Formula, System, Method, Remark, "Log10 of the equilibrium fractional coverage by the intact molecule, ignoring reactions (400 °C)"
bare W(110), "WCl5 adsorbed on a full inhibitor layer of aniline (bound by aniline → C6H6N* + ½ H2; 2.7 per nm²), less one molecule per cell,, 1.48 nm² cell, gas at 10 Pa", transition-state theory on optB88-vdW//r²SCAN+rVV10, not checked against measurements; with estimated vibrations, 0.0
"native cobalt oxide, modelled as wurtzite CoO(0001) with 5.7 bridging OH/nm²", "MoCl5 adsorbed on a full inhibitor layer of 3-hexyne (bound by hexyne + H* → C6H11*; 2.8 per nm²), A = 1.40 nm², P = 10 Pa", transition-state theory on rev-vdW-DF2//r²SCAN+rVV10, "not checked against measurements; the adsorbed precursor is ionized, so this holds only at about one per cell; this method nearly closes the oxide's gap; with estimated vibrations", -5.8